We ran r²SCAN on As2PY (space group Pm) and found that its crystallographic density Dx is 5.286 g/cm3, its mean distance to the closest neighbouring atom is 2.497 Å, its lattice parameter a is 4.001 Å, its cell parameter along the b axis is 3.918 Å, its unit-cell parameter c is 5.724 Å and its β (conventional cell) is 109.2 °.
We ran r²SCAN on LuNaO2 (space group P63/mmc) and found that its crystallographic density Dx is 7.216 g/cm3, its mean distance to the closest neighbouring atom is 2.304 Å, its lattice parameter a is 3.307 Å, its unit-cell parameter c is 11.18 Å and its mean bond length between the Na site and its 6 nearest neighbours is 2.512 Å.